When substitutional H at the Si site 1.6 Å below the Ni/Si-terminated NiSi(010) surface (axes b < a < c, H sits at the side of the vacancy, whose formation is included) is calculated with r²SCAN+rVV10 on rescaled rev-vdW-DF2 geometries (remark: the same calculation in rev-vdW-DF2 missed its lab check on pure metals; metastable, as a structure with a displaced host atom lies lower), the E_sub(H_Si), references ½ H2 gas and solid Si is 1.45 eV and the segregation energy relative to the equivalent site 5.0 Å below the surface (negative if this site is favored) is -0.07 eV. When one molybdenum atom incorporated substitutionally on the titanium sublattice 4.2 Å beneath the C49-TiSi2(021) surface terminated by silicon (axes a < c < b) is calculated with RPBE on rescaled rev-vdW-DF2 geometries (remark: the same calculation in rev-vdW-DF2 missed its lab check on pure metals; the real surface would probably be partly covered by its own adatoms), the ΔE_sub (Mo from Mo(s), Ti to Ti(s)) is 0.85 eV and the segregation energy relative to the equivalent site 4.5 Å below the surface (negative if this site is favored) is -0.09 eV.